Pb2SnTiS6 (space group Amm2) by MACE-MPA-0 (machine-learned potential) -> formation energy per atom -0.59 eV per atom
Mg7Ta (space group Fm-3m) by MACE-MPA-0 (machine-learned potential) -> formation energy per atom 0.20 eV per atom